Computed values

| compound | symmetry | system | functional | remark | result |
|---|---|---|---|---|---|
| monoclinic HfO2 | P21/c | La on Hf's site next to Zr on Hf's site, net spin 1 μB at charge 0 and 0 μB at charge -1 | DD-r2SCAN | such values missed their lab check | effective phonon energy (charge 0, along the 0/-1 configuration coordinate) 26 meV; relaxation energy (charge -1, from the geometry of charge 0) 1.63 eV; Huang Rhys factor (charge -1, from the geometry of charge 0) 51; effective phonon energy (charge -1, along the 0/-1 configuration coordinate) 28 meV; emission width at 0 K (electron capture at charge 0) 0.62 eV |
| monoclinic ZrO$_{2}$ | P2$_{1}$/c, no. 14 | Fe$_{Zr}$, total spin moment of 5 μB in the +1 charge state and 4 μB in the 0 charge state | DFT-r2SCAN | the spin is unsure; such values missed their lab check | effective phonon energy (charge +1, along the +1/0 configuration coordinate) 27 meV; relaxation energy (charge 0, from the geometry of charge +1) 1.00 eV; Huang Rhys factor (charge 0, from the geometry of charge +1) 24; effective phonon energy (charge 0, along the +1/0 configuration coordinate) 35 meV; emission width at 0 K (electron capture at charge +1) 0.54 eV |